DFT results

GGA-PBEsol gives V5MnRu4 [P4/mmm, tetragonal] a density of states within about 0.2 eV of the Fermi energy of 1.323 states/eV per atom, a Hill shear modulus of 96.52 GPa, a Young's modulus (Voigt–Reuss–Hill average) of 259.1 GPa, an elastic stiffness coefficient c11 of 394.9 GPa, an elastic stiffness coefficient c12 of 205.3 GPa and an elastic stiffness coefficient c13 of 221.9 GPa.